Calculated properties

tetragonal CaAl2Cu4 (space group I4/mmm, no. 139), at the lattice parameters of CaMg2Cu4 / HSE06 hybrid DFT / density of states N(E) averaged over approximately EF ± 0.2 eV: 0.264 states/eV per atom
cubic PtCoSi (space group F-43m, no. 216) / MACE-MPA-0 (machine-learned potential) / formation energy per atom: -0.52 eV/atom
LiAg2Si (space group Fm-3m) / DFT (PBEsol) / volume: 14.7 Å^3/atom
tetragonal NaGaSi (space group P4/nmm, no. 129) / WC (remark: doubtful) / density of states N(E) averaged over approximately EF ± 0.2 eV: 0.134 states/eV per atom
trigonal CaAu2AgZn2 (space group P-3m1, no. 164) / WC / volume: 18.8 Å^3/atom
pyrite-type PtSb2 (space group Pa-3, no. 205) / r2SCAN meta-GGA / density of states N(E) averaged over approximately EF ± 0.4 eV: 0.140 states/eV per atom
tetragonal ordered In0.4Al0.6P (space group I-4m2, no. 119), 1 GPa / r2SCAN meta-GGA / calculated energy gap: 1.87 eV
trigonal Y3HfAl8 (space group P3m1, no. 156) / MACE-MPA-0 (machine-learned potential) / formation energy per atom: -0.48 eV/atom
monoclinic Cd4Hg2S3Te3 (space group Cm, no. 8) / vdW-DF3-opt1 / volume: 29.9 Å^3/atom
RhIn2 (space group Fm-3m) / rSCAN / formation energy per atom: -0.40 eV/atom
tetragonal ordered Cd0.5Mg0.5S (space group P4/mmm, no. 123) / DFT (PBEsol) / formation energy per atom: -1.01 eV/atom
tetragonal TiRh2Ge (space group I4/mmm, no. 139) / HISS / density of states N(E) averaged over approximately EF ± 0.4 eV: 0.133 states/eV per atom / maximum zone-centre vibrational frequency of the computational cell: 332.8 1/cm
BaAl2S2Se2 (space group Cccm) / PBEsol+D3(BJ) / volume: 25.6 Å^3/atom
hexagonal CsCaCO3F (space group P-6m2, no. 187) / DFT-LDA (remark: doubtful: it includes the strain energy of another functional's geometry) / formation energy per atom: -2.68 eV/atom
trigonal NaTl2GaF6 (space group P-3m1, no. 164) / DFT (PBEsol) / calculated minimum vertical band gap: 4.713 eV
rhombohedral ordered GaP0.75As0.25 (space group R3m, no. 160) / PET-OMAD-S (machine-learned potential) / lattice thermal conductivity (κxx + κyy + κzz)/3 at 300 K: 32.88 W/m·K / in-plane (⊥ c) lattice thermal conductivity at 300 K: 37.38 W/m·K / directionally averaged lattice thermal conductivity at 300 K without isotope scattering: 34.07 W/m·K
Al3Zr (space group P4/mmm) / r2SCAN meta-GGA / density of states N(E) averaged over approximately EF ± 0.2 eV: 0.685 states/eV per atom / orientationally averaged unscreened plasma frequency: 5.933 eV / in-plane Drude plasma frequency: 5.963 eV / mean ρ0 × λ over crystal directions: 9.489 10⁻¹⁶ Ω m² / resistivity–mean free path product in the basal plane: 9.290 10⁻¹⁶ Ω m² / (ρλ)_c: 9.914 10⁻¹⁶ Ω m²
cubic Sr3NF3 (space group Pm-3m, no. 221) / DFT-LDA / volume: 18.3 Å^3/atom
PdNiSn (space group P4/nmm) / HSE06 hybrid DFT / calculated energy gap: 0.00 eV
V2In (space group I4/mmm) / DFT (PBEsol) / Debye temperature ΘD from the average sound velocity: 454.1 K
trigonal CsTiO6Cl (space group P312, no. 149) / QSGW / calculated minimum vertical band gap: 4.866 eV
2H-NbS2, applied [1-100]–[0001] shear of +6.75% / r2SCAN+D3(BJ) / density of states N(E) averaged over approximately EF ± 0.2 eV: 0.891 states/eV per atom / E_strain: 3.897 meV per atom / shear stress: 0.751 GPa
rhombohedral BeMg2Zn2Te5 (space group R3m, no. 160) / HSE06 hybrid DFT / calculated energy gap: 2.66 eV
tetragonal Rb2KTeH (space group P4/mmm, no. 123) / r2SCAN meta-GGA / volume: 33.8 Å^3/atom
trigonal ordered Hf0.5Zr1.5CAs (space group P3m1, no. 156) / OFR2 (remark: doubtful: it includes the strain energy of another functional's geometry) / formation energy per atom: -1.14 eV/atom
rhombohedral ordered Al0.25Sc0.25In0.5N (space group R-3m, no. 166) / r2SCAN meta-GGA / lowest optical phonon frequency at Γ (imaginary shown as negative): 95.40 1/cm / lattice thermal conductivity (κxx + κyy + κzz)/3 at 300 K: 6.430 W/m·K / in-plane (⊥ c) lattice thermal conductivity at 300 K: 6.878 W/m·K / c-axis κ_lat at 300 K: 5.535 W/m·K / directionally averaged lattice thermal conductivity at 300 K without isotope scattering: 6.434 W/m·K
trigonal GaAl2PN2 (space group P3m1, no. 156) / DFT (PBEsol) (remark: without LO-TO splitting) / ω_max(Γ): 652 1/cm
orthorhombic ordered CaCd0.5Zn0.5Se2 (space group Amm2, no. 38) / PET-MAD-S 1.6 (machine-learned potential) (remark: without LO-TO splitting) / ω_max(Γ): 242 1/cm
Mg4PdAg (space group P4/mmm) / DFT-LDA / formation energy per atom: -0.36 eV/atom
orthorhombic AlRh (space group Cmmm, no. 65) / PBEsol+DMFT / largest local d moment surviving at long times in the paramagnet: 0.057 μB / largest unscreened (instantaneous) d-shell local moment: 1.121 μB / ratio of the quasiparticle effective mass to the band mass: 1.070
orthorhombic ordered Ba0.25Sr0.5Ca0.25Te (space group Cmmm, no. 65) / HSE06 hybrid DFT / volume: 37.7 Å^3/atom
rhombohedral Na2RbRhCl6 (space group R3, no. 146) / HSE06 hybrid DFT / calculated minimum vertical band gap: 3.634 eV